Calculated properties

PET-OMat-S (machine-learned potential) gives Pb2SSe in P4/mmm a heat of formation of -0.55 eV/atom.